First-principles data

Crystal  Symmetry  System  Method  Remark  Result
4H-CSi  #186  complex formed by an As atom occupying a Si lattice site and a C self-interstitial, 4H polytype, charge 0, Cs symmetry, atom: the defect's C, with 1 C, 1 As and 3 Si as neighbours  r2SCAN  -  highest local vibrational mode (LVM) frequency with only this atom allowed to move 1168 1/cm; ν̃_E (intermediate-stiffness axis, all other atoms fixed) 793 1/cm; Einstein wavenumber along the softest principal axis (all other atoms fixed) 349 1/cm
zinc-blende InP  F-43m  Mg on In's site next to interstitial H, charge 0, C3v symmetry, atom: the defect's Mg, with 1 H and 3 P as neighbours  r2SCAN  the cell may be too small  highest local vibrational mode (LVM) frequency with only this atom allowed to move 317 1/cm; ν̃_E (intermediate-stiffness axis, all other atoms fixed) 316 1/cm; Einstein wavenumber along the softest principal axis (all other atoms fixed) 172 1/cm
wurtzite AlN  #186  complex formed by an Y atom occupying an Al lattice site and an interstitial H atom, charge -1, Cs symmetry, atom: the defect's H, with 2 Al and 1 Y as neighbours  r2SCAN  -  highest local vibrational mode (LVM) frequency with only this atom allowed to move 1758 1/cm; ν̃_E (intermediate-stiffness axis, all other atoms fixed) 1509 1/cm; Einstein wavenumber along the softest principal axis (all other atoms fixed) 1262 1/cm
c-BN  -  complex formed by a C atom occupying a B lattice site and a vacancy on the B sublattice, charge -1, Cs symmetry, atom: the defect's C, with 4 N as neighbours  PBEsol at r2SCAN's lattice  -  highest local vibrational mode (LVM) frequency with only this atom allowed to move 1020 1/cm